orthorhombic CoFe$_3$B$_4$ in Imm2, -0.5% uniaxial deformation along [100] / SCAN / volume per atom: 7.8 A^3/atom